{"compound": "a 5-atom Ni cluster on Ru(0001), with a quarter layer of O in hcp hollows (2×2)", "system": "lowest form found, unreacted with the surface", "method": "r2SCAN+rVV10", "remark": "this method missed its lab check; rests on an intact structure that is metastable against reacting with the surface; the slab's magnetism may be an artefact", "energy released per atom when isolated adatoms aggregate into the cluster (positive if exothermic) [eV]": 0.64, "E/atom above the bulk metal [eV]": 0.74, "average binding energy per atom of the supported cluster, free-atom reference (positive = bound) [eV]": 4.10, "ΔE of fission into supported clusters of size 3 and 2 [eV]": 0.93}
{"compound": "gold cluster (n = 6) on a bare TaN(100) substrate in the distorted cubic phase", "system": "best structure from the search, no reaction with the substrate", "method": "RPBE", "remark": "the same calculation in r2SCAN+rVV10 missed its lab check; the thin slab's layers came apart, and that gain counts as binding; a cluster reacted with the surface in this method; a soft, vacancy-free slab, unlike the real crystal", "energy released per atom when isolated adatoms aggregate into the cluster (positive if exothermic) [eV]": 0.23, "E/atom above the bulk metal [eV]": -0.11, "average binding energy per atom of the supported cluster, free-atom reference (positive = bound) [eV]": 2.56, "ΔE of fission into supported clusters of size 3 and 3 [eV]": 0.91}
{"compound": "Ru6 cluster on Co(0001)", "system": "best structure from the search, no reaction with the substrate", "method": "r2SCAN+rVV10", "remark": "this method missed its lab check; a larger cell may hold a lower, longer shape; its magnetic state differs between methods", "energy released per atom when isolated adatoms aggregate into the cluster (positive if exothermic) [eV]": 0.51, "ΔE for detaching one adatom to infinite separation on the surface [eV]": 0.94, "E/atom above the bulk metal [eV]": 1.24, "average binding energy per atom of the supported cluster, free-atom reference (positive = bound) [eV]": 5.43, "ΔE of fission into supported clusters of size 4 and 2 [eV]": 1.24, "ΔE of fission into supported clusters of size 3 and 3 [eV]": 1.42}
{"compound": "Ir_5 on clean RuAl(110)", "system": "best structure from the search, no reaction with the substrate", "method": "r2SCAN+rVV10", "remark": "this method missed its lab check; a larger cell may hold a lower, longer shape; the program warned about an electronic state; the slab's magnetism may be an artefact", "energy released per atom when isolated adatoms aggregate into the cluster (positive if exothermic) [eV]": 0.65, "ΔE for detaching one adatom to infinite separation on the surface [eV]": 1.05, "E/atom above the bulk metal [eV]": 0.86, "average binding energy per atom of the supported cluster, free-atom reference (positive = bound) [eV]": 6.71, "ΔE of fission into supported clusters of size 3 and 2 [eV]": 1.00}
{"compound": "4-atom Ta cluster on α-cristobalite SiO2(101) with 4.9 F per 100 Å²", "system": "best structure from the search, no reaction with the substrate", "method": "rev-vdW-DF2", "remark": "the same calculation in r2SCAN+rVV10 missed its lab check; rests on an intact structure that is metastable against reacting with the surface", "energy released per atom when isolated adatoms aggregate into the cluster (positive if exothermic) [eV]": 4.57, "ΔE for detaching one adatom to infinite separation on the surface [eV]": 6.51, "E/atom above the bulk metal [eV]": 3.50, "average binding energy per atom of the supported cluster, free-atom reference (positive = bound) [eV]": 4.75, "ΔE of fission into supported clusters of size 2 and 2 [eV]": 6.54}
{"compound": "2-atom Pd cluster on hydroxylated α-Al2O3(0001), with 15.3 bridging OH per nm²", "system": "best structure from the search, no reaction with the substrate", "method": "r2SCAN+rVV10", "remark": "this method missed its lab check", "energy released per atom when isolated adatoms aggregate into the cluster (positive if exothermic) [eV]": 0.16, "ΔE for detaching one adatom to infinite separation on the surface [eV]": 0.32, "average binding energy per atom of the supported cluster, free-atom reference (positive = bound) [eV]": 1.54}
{"compound": "Mn_6 cluster on the bare TiN(111) surface with Ti as the outermost layer", "system": "best structure from the search, no reaction with the substrate", "method": "GGA-PBEsol", "remark": "the same calculation in r2SCAN+rVV10 missed its lab check; a larger cell may hold a lower, longer shape; the slab's magnetism may be an artefact", "energy released per atom when isolated adatoms aggregate into the cluster (positive if exothermic) [eV]": 0.48, "ΔE for detaching one adatom to infinite separation on the surface [eV]": 0.84, "average binding energy per atom of the supported cluster, free-atom reference (positive = bound) [eV]": 3.94, "ΔE of fission into supported clusters of size 4 and 2 [eV]": 1.10, "ΔE of fission into supported clusters of size 3 and 3 [eV]": 0.74}
{"compound": "adsorbed Pt3 cluster on otherwise adsorbate-free wurtzite ZnO(10-10)", "system": "best structure from the search, no reaction with the substrate", "method": "rev-vdW-DF2", "remark": "the same calculation in r2SCAN+rVV10 missed its lab check; rests on an intact structure that is metastable against reacting with the surface; the flat form isn't level", "energy released per atom when isolated adatoms aggregate into the cluster (positive if exothermic) [eV]": 1.03, "ΔE for detaching one adatom to infinite separation on the surface [eV]": 2.06, "E/atom above the bulk metal [eV]": 1.85}
{"compound": "Ni_2 on clean NiAl(110)", "system": "best structure from the search, no reaction with the substrate", "method": "r2SCAN+rVV10", "remark": "this method missed its lab check", "energy released per atom when isolated adatoms aggregate into the cluster (positive if exothermic) [eV]": 0.12, "ΔE for detaching one adatom to infinite separation on the surface [eV]": 0.24, "E/atom above the bulk metal [eV]": 1.08, "average binding energy per atom of the supported cluster, free-atom reference (positive = bound) [eV]": 3.76}
{"compound": "a 5-atom Ta cluster on bare Si(100), with buckled dimers (p(2×2))", "system": "lowest form found, unreacted with the surface", "method": "GGA-PBEsol", "remark": "the same calculation in r2SCAN+rVV10 missed its lab check; may include a change of the surface itself; an atom lies within the surface; a larger cell may hold a lower, longer shape; rests on an intact structure that is metastable against reacting with the surface", "energy released per atom when isolated adatoms aggregate into the cluster (positive if exothermic) [eV]": 0.30, "ΔE for detaching one adatom to infinite separation on the surface [eV]": 0.09}
{"compound": "graphene-supported Mn_3 cluster", "system": "best structure from the search, no reaction with the substrate", "method": "r2SCAN+rVV10", "remark": "this method missed its lab check", "energy released per atom when isolated adatoms aggregate into the cluster (positive if exothermic) [eV]": 0.75, "ΔE for detaching one adatom to infinite separation on the surface [eV]": 1.49, "average binding energy per atom of the supported cluster, free-atom reference (positive = bound) [eV]": 1.16}
{"compound": "Pd5 cluster on Cu(100)", "system": "best structure from the search, no reaction with the substrate", "method": "RPBE", "remark": "the same calculation in r2SCAN+rVV10 missed its lab check; a larger cell may hold a lower, longer shape; rests on an intact structure that is metastable against reacting with the surface", "energy released per atom when isolated adatoms aggregate into the cluster (positive if exothermic) [eV]": 0.16, "ΔE for detaching one adatom to infinite separation on the surface [eV]": 0.21, "average binding energy per atom of the supported cluster, free-atom reference (positive = bound) [eV]": 3.03, "ΔE of fission into supported clusters of size 3 and 2 [eV]": 0.26}
{"compound": "a 5-atom Rh cluster on bare WC(0001), ending in W", "system": "lowest form found, unreacted with the surface", "method": "RPBE", "remark": "the same calculation in r2SCAN+rVV10 missed its lab check; a larger cell may hold a lower, longer shape", "energy released per atom when isolated adatoms aggregate into the cluster (positive if exothermic) [eV]": 0.18, "ΔE for detaching one adatom to infinite separation on the surface [eV]": 0.22, "E/atom above the bulk metal [eV]": -0.53, "average binding energy per atom of the supported cluster, free-atom reference (positive = bound) [eV]": 5.52, "ΔE of fission into supported clusters of size 3 and 2 [eV]": 0.45}
{"compound": "Ta_2 cluster on H-terminated 4H-SiC(0001) (one H per top-layer Si atom)", "system": "lowest-energy isomer located, incl. any surface reaction", "method": "HSE06+D3(BJ)//r2SCAN+rVV10", "remark": "the same calculation in r2SCAN+rVV10 missed its lab check; it reacts with the surface, and a lower structure may well be missing", "energy released per atom when isolated adatoms aggregate into the cluster (positive if exothermic) [eV]": 1.06, "average binding energy per atom of the supported cluster, free-atom reference (positive = bound) [eV]": 5.00}
{"compound": "Ag_2 cluster on monolayer WS2", "system": "best structure from the search, no reaction with the substrate", "method": "GGA-PBEsol", "remark": "the same calculation in r2SCAN+rVV10 missed its lab check", "energy released per atom when isolated adatoms aggregate into the cluster (positive if exothermic) [eV]": 0.62, "ΔE for detaching one adatom to infinite separation on the surface [eV]": 1.24, "E/atom above the bulk metal [eV]": 1.80, "average binding energy per atom of the supported cluster, free-atom reference (positive = bound) [eV]": 1.29}
{"compound": "W_5 cluster on monolayer MoS2", "system": "best structure from the search, no reaction with the substrate", "method": "r2SCAN+rVV10", "remark": "this method missed its lab check; rests on an intact structure that is metastable against reacting with the surface", "energy released per atom when isolated adatoms aggregate into the cluster (positive if exothermic) [eV]": 2.90, "ΔE for detaching one adatom to infinite separation on the surface [eV]": 3.76, "E/atom above the bulk metal [eV]": 3.53, "average binding energy per atom of the supported cluster, free-atom reference (positive = bound) [eV]": 4.82, "ΔE of fission into supported clusters of size 3 and 2 [eV]": 5.72}
{"compound": "Co2 cluster on Ti(0001)", "system": "best structure from the search, no reaction with the substrate", "method": "r2SCAN+rVV10", "remark": "this method missed its lab check; the slab's magnetism may be an artefact; its magnetic state differs between methods", "energy released per atom when isolated adatoms aggregate into the cluster (positive if exothermic) [eV]": 0.23, "ΔE for detaching one adatom to infinite separation on the surface [eV]": 0.46, "average binding energy per atom of the supported cluster, free-atom reference (positive = bound) [eV]": 4.39}
{"compound": "Al_4 cluster on the bare buckled-dimer Ge(100) surface in its p(2×2) cell", "system": "best structure from the search, no reaction with the substrate", "method": "r2SCAN+rVV10", "remark": "this method missed its lab check", "energy released per atom when isolated adatoms aggregate into the cluster (positive if exothermic) [eV]": 0.48, "E/atom above the bulk metal [eV]": 0.26, "average binding energy per atom of the supported cluster, free-atom reference (positive = bound) [eV]": 3.48, "ΔE of fission into supported clusters of size 2 and 2 [eV]": -0.63}
{"compound": "Rh5 cluster on Pt(111)", "system": "best structure from the search, no reaction with the substrate", "method": "RPBE", "remark": "the same calculation in r2SCAN+rVV10 missed its lab check", "energy released per atom when isolated adatoms aggregate into the cluster (positive if exothermic) [eV]": 0.53, "ΔE for detaching one adatom to infinite separation on the surface [eV]": 0.79, "E/atom above the bulk metal [eV]": 0.86, "average binding energy per atom of the supported cluster, free-atom reference (positive = bound) [eV]": 4.13, "ΔE of fission into supported clusters of size 3 and 2 [eV]": 0.88}
{"compound": "Co_2 cluster on an h-BN monolayer", "system": "best structure from the search, no reaction with the substrate", "method": "rev-vdW-DF2", "remark": "the same calculation in r2SCAN+rVV10 missed its lab check; a cluster changed between flat and heaped in this method", "energy released per atom when isolated adatoms aggregate into the cluster (positive if exothermic) [eV]": 1.25, "ΔE for detaching one adatom to infinite separation on the surface [eV]": 2.50, "E/atom above the bulk metal [eV]": 3.35, "average binding energy per atom of the supported cluster, free-atom reference (positive = bound) [eV]": 1.82}
{"compound": "Co5 cluster on Ta(110)", "system": "best structure from the search, no reaction with the substrate", "method": "r2SCAN+rVV10", "remark": "this method missed its lab check; its magnetic state differs between methods", "energy released per atom when isolated adatoms aggregate into the cluster (positive if exothermic) [eV]": 0.06, "ΔE for detaching one adatom to infinite separation on the surface [eV]": 0.15, "average binding energy per atom of the supported cluster, free-atom reference (positive = bound) [eV]": 4.71, "ΔE of fission into supported clusters of size 3 and 2 [eV]": 0.26}
{"compound": "a 6-atom W cluster on bare monoclinic HfO2(-111)", "system": "lowest form found, unreacted with the surface", "method": "r2SCAN+rVV10", "remark": "this method missed its lab check; rests on an intact structure that is metastable against reacting with the surface", "energy released per atom when isolated adatoms aggregate into the cluster (positive if exothermic) [eV]": 3.17, "ΔE for detaching one adatom to infinite separation on the surface [eV]": 3.91, "ΔE of fission into supported clusters of size 4 and 2 [eV]": 4.52, "ΔE of fission into supported clusters of size 3 and 3 [eV]": 4.97}
{"compound": "Ag4 cluster on Al(111)", "system": "best structure from the search, no reaction with the substrate", "method": "GGA-PBEsol", "remark": "the same calculation in r2SCAN+rVV10 missed its lab check", "energy released per atom when isolated adatoms aggregate into the cluster (positive if exothermic) [eV]": 0.29, "ΔE for detaching one adatom to infinite separation on the surface [eV]": 0.39, "E/atom above the bulk metal [eV]": 0.29, "average binding energy per atom of the supported cluster, free-atom reference (positive = bound) [eV]": 2.79, "ΔE of fission into supported clusters of size 2 and 2 [eV]": 0.55}
{"compound": "W_6 on clean GaN(10-10)", "system": "best structure from the search, no reaction with the substrate", "method": "HSE06+D3(BJ)//r2SCAN+rVV10", "remark": "the same calculation in r2SCAN+rVV10 missed its lab check; a larger cell may hold a lower, longer shape; the flat form isn't level", "energy released per atom when isolated adatoms aggregate into the cluster (positive if exothermic) [eV]": 1.70, "average binding energy per atom of the supported cluster, free-atom reference (positive = bound) [eV]": 5.78}
{"compound": "Ir6 cluster on Ag(111)", "system": "best structure from the search, no reaction with the substrate", "method": "r2SCAN+rVV10", "remark": "this method missed its lab check", "energy released per atom when isolated adatoms aggregate into the cluster (positive if exothermic) [eV]": 2.15, "E/atom above the bulk metal [eV]": 2.14, "average binding energy per atom of the supported cluster, free-atom reference (positive = bound) [eV]": 5.44, "ΔE of fission into supported clusters of size 4 and 2 [eV]": 3.34, "ΔE of fission into supported clusters of size 3 and 3 [eV]": 4.14}
{"compound": "Ti5 cluster on W(110)", "system": "best structure from the search, no reaction with the substrate", "method": "RPBE", "remark": "the same calculation in r2SCAN+rVV10 missed its lab check", "energy released per atom when isolated adatoms aggregate into the cluster (positive if exothermic) [eV]": 0.26, "ΔE for detaching one adatom to infinite separation on the surface [eV]": 0.31, "E/atom above the bulk metal [eV]": -0.37, "average binding energy per atom of the supported cluster, free-atom reference (positive = bound) [eV]": 5.18, "ΔE of fission into supported clusters of size 3 and 2 [eV]": 0.54}
{"compound": "Ag4 cluster on Ir(111)", "system": "best structure from the search, no reaction with the substrate", "method": "GGA-PBEsol", "remark": "the same calculation in r2SCAN+rVV10 missed its lab check", "energy released per atom when isolated adatoms aggregate into the cluster (positive if exothermic) [eV]": 0.14, "ΔE for detaching one adatom to infinite separation on the surface [eV]": 0.20, "E/atom above the bulk metal [eV]": 0.09, "average binding energy per atom of the supported cluster, free-atom reference (positive = bound) [eV]": 3.00, "ΔE of fission into supported clusters of size 2 and 2 [eV]": 0.36}
{"compound": "a 4-atom Ir cluster on Mo(110)", "system": "lowest form found, unreacted with the surface", "method": "RPBE", "remark": "the same calculation in r2SCAN+rVV10 missed its lab check", "energy released per atom when isolated adatoms aggregate into the cluster (positive if exothermic) [eV]": 0.12, "ΔE for detaching one adatom to infinite separation on the surface [eV]": 0.28, "E/atom above the bulk metal [eV]": -0.28, "average binding energy per atom of the supported cluster, free-atom reference (positive = bound) [eV]": 6.81, "ΔE of fission into supported clusters of size 2 and 2 [eV]": 0.54}
{"compound": "Cu_5 cluster on monolayer MoSe2", "system": "best structure from the search, no reaction with the substrate", "method": "rev-vdW-DF2", "remark": "the same calculation in r2SCAN+rVV10 missed its lab check", "energy released per atom when isolated adatoms aggregate into the cluster (positive if exothermic) [eV]": 0.88, "ΔE for detaching one adatom to infinite separation on the surface [eV]": 1.32, "E/atom above the bulk metal [eV]": 1.47, "average binding energy per atom of the supported cluster, free-atom reference (positive = bound) [eV]": 2.13, "ΔE of fission into supported clusters of size 3 and 2 [eV]": 1.59}
{"compound": "a 2-atom Ti cluster on bare β-Mo2N(001)", "system": "lowest form found, unreacted with the surface", "method": "RPBE", "remark": "the same calculation in r2SCAN+rVV10 missed its lab check; rests on an intact structure that is metastable against reacting with the surface", "energy released per atom when isolated adatoms aggregate into the cluster (positive if exothermic) [eV]": 0.27, "ΔE for detaching one adatom to infinite separation on the surface [eV]": 0.54, "E/atom above the bulk metal [eV]": 0.70, "average binding energy per atom of the supported cluster, free-atom reference (positive = bound) [eV]": 4.11}
{"compound": "Cu_4 on β-Mo2N-structured tetragonal W2N(001), bare surface", "system": "best structure from the search, no reaction with the substrate", "method": "RPBE", "remark": "the same calculation in r2SCAN+rVV10 missed its lab check; the surface is metastable, as it has a lower form", "energy released per atom when isolated adatoms aggregate into the cluster (positive if exothermic) [eV]": 0.02, "ΔE for detaching one adatom to infinite separation on the surface [eV]": 0.16, "E/atom above the bulk metal [eV]": 0.11, "average binding energy per atom of the supported cluster, free-atom reference (positive = bound) [eV]": 2.92, "ΔE of fission into supported clusters of size 2 and 2 [eV]": 1.24}